crystal; symmetry; case; method; result
BaHg2In6; #123; wavelength: 633, thickness: 10; GGA-PBEsol; "b* (yellowness/blueness) -1; C* (CIE L*C*h) 1; fraction of incident solar radiation absorbed by a flat surface 18 %; luminous transmittance in daylight (10 nm film) 17 %; width of the energy window where the principal components of Re ε differ in sign 0.00 eV; 633 nm reflectivity contrast between light polarizations 9 points"
MgHf2N3; #164; wavelength: 633, thickness: 10; GGA-PBEsol; "b* (yellowness/blueness) -8; C* (CIE L*C*h) 16; fraction of incident solar radiation absorbed by a flat surface 55 %; luminous transmittance in daylight (10 nm film) 61 %; width of the energy window where the principal components of Re ε differ in sign 0.81 eV; 633 nm reflectivity contrast between light polarizations 35 points"
AcBiTe; #139; wavelength: 555, thickness: 200; GGA-PBEsol; "b* (yellowness/blueness) -7; C* (CIE L*C*h) 9; fraction of incident solar radiation absorbed by a flat surface 52 %; luminous transmittance in daylight (200 nm film) 1 %; width of the energy window where the principal components of Re ε differ in sign 1.05 eV; 555 nm reflectivity contrast between light polarizations 9 points"
SrCo2P2; #139; wavelength: 633, thickness: 10; GGA-PBEsol; "b* (yellowness/blueness) 10; C* (CIE L*C*h) 10; fraction of incident solar radiation absorbed by a flat surface 47 %; luminous transmittance in daylight (10 nm film) 38 %; width of the energy window where the principal components of Re ε differ in sign 0.00 eV; 633 nm reflectivity contrast between light polarizations 10 points"
CaNi2Al2; I4/mmm; wavelength: 555, thickness: 10; GGA-PBEsol; "b* (yellowness/blueness) 9; C* (CIE L*C*h) 9; fraction of incident solar radiation absorbed by a flat surface 30 %; luminous transmittance in daylight (10 nm film) 33 %; width of the energy window where the principal components of Re ε differ in sign 0.00 eV; 555 nm reflectivity contrast between light polarizations 6 points"
BaPt; #194; wavelength: 1064, thickness: 10; GGA-PBEsol; "b* (yellowness/blueness) -6; C* (CIE L*C*h) 6; fraction of incident solar radiation absorbed by a flat surface 57 %; luminous transmittance in daylight (10 nm film) 50 %; width of the energy window where the principal components of Re ε differ in sign 0.28 eV; 1064 nm reflectivity contrast between light polarizations 50 points"
SrYPd4Ga2; #187; wavelength: 800, thickness: 10; GGA-PBEsol; "b* (yellowness/blueness) 5; C* (CIE L*C*h) 9; fraction of incident solar radiation absorbed by a flat surface 37 %; luminous transmittance in daylight (10 nm film) 45 %; width of the energy window where the principal components of Re ε differ in sign 0.00 eV; 800 nm reflectivity contrast between light polarizations 43 points"
NaBiNb2S4; #166; wavelength: 633, thickness: 10; r²SCAN; "b* (yellowness/blueness) -1; C* (CIE L*C*h) 5; fraction of incident solar radiation absorbed by a flat surface 57 %; luminous transmittance in daylight (10 nm film) 39 %; width of the energy window where the principal components of Re ε differ in sign 0.71 eV; 633 nm reflectivity contrast between light polarizations 21 points"
TaMoS4; P3m1; wavelength: 633, thickness: 10; r²SCAN; "b* (yellowness/blueness) -13; C* (CIE L*C*h) 13; fraction of incident solar radiation absorbed by a flat surface 63 %; luminous transmittance in daylight (10 nm film) 50 %; width of the energy window where the principal components of Re ε differ in sign 0.52 eV; 633 nm reflectivity contrast between light polarizations 5 points"
BaPdAl3; #107; wavelength: 633, thickness: 10; GGA-PBEsol; "b* (yellowness/blueness) 5; C* (CIE L*C*h) 5; fraction of incident solar radiation absorbed by a flat surface 35 %; luminous transmittance in daylight (10 nm film) 32 %; width of the energy window where the principal components of Re ε differ in sign 0.00 eV; 633 nm reflectivity contrast between light polarizations 18 points"
MgPtSn; R-3m; wavelength: 633, thickness: 10; r²SCAN; "b* (yellowness/blueness) 16; C* (CIE L*C*h) 18; fraction of incident solar radiation absorbed by a flat surface 31 %; luminous transmittance in daylight (10 nm film) 44 %; width of the energy window where the principal components of Re ε differ in sign 0.00 eV; 633 nm reflectivity contrast between light polarizations 12 points"
W2B7; #164; wavelength: 633, thickness: 10; r²SCAN; "b* (yellowness/blueness) 7; C* (CIE L*C*h) 7; fraction of incident solar radiation absorbed by a flat surface 50 %; luminous transmittance in daylight (10 nm film) 25 %; width of the energy window where the principal components of Re ε differ in sign 0.00 eV; 633 nm reflectivity contrast between light polarizations 25 points"
Sr2Pd2SiP; #187; wavelength: 633, thickness: 10; r²SCAN; "b* (yellowness/blueness) 6; C* (CIE L*C*h) 6; fraction of incident solar radiation absorbed by a flat surface 41 %; T_vis (10 nm film) 55 %; width of the energy window where the principal components of Re ε differ in sign 1.56 eV"
MgPd2Sn2; #164; wavelength: 633, thickness: 10; GGA-PBEsol; "b* (yellowness/blueness) 2; C* (CIE L*C*h) 4; fraction of incident solar radiation absorbed by a flat surface 43 %; luminous transmittance in daylight (10 nm film) 18 %; width of the energy window where the principal components of Re ε differ in sign 0.00 eV; 633 nm reflectivity contrast between light polarizations 8 points"